| Formula | Space group | System | Functional | Remark | Result |
|---|---|---|---|---|---|
| tetragonal Mg$_2$Rh$_5$AlB$_2$ | P4/mbm, No. 127 | - | r²SCAN+SOC | The undoped crystal's own electrons and holes change the coefficient by 10 μV/K or more up to 10²¹ per cm³ at 300 K, up to 10²¹ at 600 K and up to 10²¹ at 900 K, and the second set's often at heavier doping and lower temperature too. Those values hang on the overlap, and on giving electrons and holes the same relaxation time. r2SCAN can close a real gap | thermoelectric power of the undoped crystal parallel to the a axis at room temperature 6 μV K⁻¹; thermoelectric power of the undoped crystal parallel to the a axis at 600 K 10 μV K⁻¹; thermoelectric power of the undoped crystal parallel to the a axis at 900 K 12 μV K⁻¹; thermopower S (undoped, c direction, 300 K) 11 μV K⁻¹; thermopower S (undoped, c direction, 600 K) 20 μV K⁻¹; thermopower S (undoped, c direction, 900 K) 30 μV K⁻¹ |
| rhombohedral SrPdF$_6$ | R$\bar{3}$, No. 148 | n-type carriers | HSE06+SOC | The electrons are so heavy that they may hop rather than move in bands, which the calculation assumes | largest ratio of power factor to scattering time at room temperature 16 ×10¹⁰ W/(m K² s); largest ratio of power factor to scattering time at 600 K 16 ×10¹⁰ W/(m K² s); largest ratio of power factor to scattering time at 900 K 13 ×10¹⁰ W/(m K² s) |